With DFT (r2SCAN), we obtain for Si$_\text{Al}$ in beta1-Cu$_3$Al (1 out of 8) a density of states within about 0.4 eV of the Fermi level of 0.264 states/eV per atom.
With r2SCAN+rVV10, we obtain for a neutral Y-on-Mo antisite in Chevrel-phase YMo6S8 (R-3) (30-atom cell) (remark: doubtful: the average over energy may be far from the value at the Fermi level itself, and can even change the other way) a density of states within about 0.4 eV of the Fermi level of 0.223 states/eV per atom.
Calculations on Cd substituting for In (site 2 of 4) in In4Au3SnBi (P3m1) (1 in 16) with DFT (LDA) yield a density of states within about 0.4 eV of the Fermi level of 0.379 states/eV per atom.
With DFT (r2SCAN), we obtain for Ag substituting for Ni (site 1 of 2) in Co3Pd5Ni2 (P3m1) (25% Ag) a density of states within about 0.4 eV of the Fermi level of 1.023 states/eV per atom, a spin polarisation near the Fermi level of -60.67 %, a net spin moment of the cell of 16.86 μB and a largest spin moment on one atom of 2.184 μB.
Calculations on La2Ni2SbP (P-6m2) with hybrid DFT (HSE06) yield a density of states within about 0.4 eV of the Fermi level of 0.345 states/eV per atom.
With rev-vdW-DF2, we obtain for Mo$_3$Ga$_4$ (Immm) a density of states within about 0.4 eV of the Fermi level of 0.573 states/eV per atom.
Calculations on a neutral Se vacancy (site 1 of 2) in ScSe (P63/mmc) (32-atom cell) with SG4 yield a density of states within about 0.4 eV of the Fermi level of 0.524 states/eV per atom.
Calculations on SrPtAu$_{11}$ (P$\bar{1}$) with DFT-PBEsol yield a density of states within about 0.4 eV of the Fermi level of 0.292 states/eV per atom.
Calculations on CuHf$_2$Bi$_3$ (P$\bar{4}$m2) with hybrid DFT (HSE06) yield a density of states within about 0.4 eV of the Fermi level of 0.411 states/eV per atom.
Calculations on a neutral Fe vacancy (next to 6 Fe and 2 Ti) in TiFe7 (Im-3m) (32-atom cell) with DFT-PBEsol (remark: doubtful) yield a density of states within about 0.4 eV of the Fermi level of 0.897 states/eV per atom, a spin polarisation near the Fermi level of 13.10 %, a net spin moment of the cell of 50.41 μB and a largest spin moment on one atom of 2.278 μB.
With DFT (r2SCAN), we obtain for CoPd$_2$ (I4/mmm) a density of states within about 0.4 eV of the Fermi level of 0.756 states/eV per atom, a spin polarisation near the Fermi level of -61.80 % and a largest spin moment on one atom of 2.237 μB.
With HSEsol, we obtain for Li$_\text{Al}$ in B2 rhodium aluminide (Pm$\bar{3}$m) (1 out of 16) a density of states within about 0.4 eV of the Fermi level of 0.119 states/eV per atom.
Calculations on Y substituting for Ir in MoIr3 (P63/mmc) (1 in 18) with HISS yield a density of states within about 0.4 eV of the Fermi level of 0.488 states/eV per atom.
With DFT-PBEsol, we obtain for V$_\text{Pt}^{0}$ (site 3 of 3) in Pt$_5$In (C2/m) (simulation box of 36 atoms) a density of states within about 0.4 eV of the Fermi level of 0.861 states/eV per atom.
Calculations on V$_\text{In}^{0}$ in Y$_3$Pt$_2$AgIn$_3$ (P31m) (simulation box of 27 atoms) with hybrid DFT (HSE06) yield a density of states within about 0.4 eV of the Fermi level of 0.444 states/eV per atom.
With DFT (LDA), we obtain for TaWS$_3$Te (P1) a density of states within about 0.4 eV of the Fermi level of 0.462 states/eV per atom.
With DFT (r2SCAN), we obtain for N$_\text{i}^{0}$ in Ga$_3$NAsSb (Cm) (simulation box of 36 atoms) a density of states within about 0.4 eV of the Fermi level of 0.118 states/eV per atom.
Calculations on Ir$_3$RuO$_8$ (R$\bar{3}$) with DFT-PBEsol (remark: doubtful: the average over energy may be far from the value at the Fermi level itself, and can even change the other way) yield a density of states within about 0.4 eV of the Fermi level of 0.603 states/eV per atom.
Calculations on a neutral Zn-on-Mg antisite in MgLa2Zn (Fm-3m) (32-atom cell) with DFT-PBEsol yield a density of states within about 0.4 eV of the Fermi level of 0.943 states/eV per atom.
With DFT-PBEsol, we obtain for Co$_\text{Ni}$ in nickel trialuminide (Pmmm) (1 out of 8) a density of states within about 0.4 eV of the Fermi level of 0.432 states/eV per atom.
Calculations on Ca$_3$Hg$_2$AsP$_3$ (Cm) with DFT (LDA) yield a density of states within about 0.4 eV of the Fermi level of 0.113 states/eV per atom.
Calculations on Ge$_\text{i}^{0}$ in La$_4$Ge$_3$ (I$\bar{4}$3d) (simulation box of 28 atoms) with hybrid DFT (HSE06) yield a density of states within about 0.4 eV of the Fermi level of 0.320 states/eV per atom.
Calculations on ScHfPd$_4$Ga$_2$ (P$\bar{6}$m2) with DFT (r2SCAN) yield a density of states within about 0.4 eV of the Fermi level of 0.511 states/eV per atom.
With HSE03, we obtain for a neutral Ba vacancy in Ba2CuO2F2 (I4/mmm) (35-atom cell) a density of states within about 0.4 eV of the Fermi level of 0.118 states/eV per atom.